Compound & Symmetry & System & Theory & Result \\
\hline
Li$_{2}$AgAsI$_{6}$ & R-3, rhombohedral & at 2 gigapascals & DFT-HSE06 & computed minimum direct band gap 2.774 eV; direction-averaged hole mass m$_{h}$ (harmonic mean) 0.541 m_e \\
Ca$_{3}$Mg$_{2}$Cu$_{2}$P$_{4}$ & P-3m1, trigonal & - & EV93 & computed minimum direct band gap 1.430 eV \\